DFT results

Zr2S3 (P-31c), neutral S vacancy, 40-atom cell, Zr-rich by MS0 (remark: doubtful: it includes the strain energy of another functional's geometry) -> formation energy 1.32 eV
Ni$_{18}$Al$_{4}$GaSi (I4/mmm) by TASK -> calculated band gap 0.00 eV
Nb$_{2}$IrAl$_{3}$, slab cut parallel to the (10$\bar{1}$0) plane, thickness t ≈ 9 Å (ordered-cell indices) by HISS -> calculated band gap 0.00 eV
Ga$_{5}$PAs$_{3}$Sb (Cm), (010) face, 4.0 Å thin film by HISS+SOC -> electron affinity 3.47 eV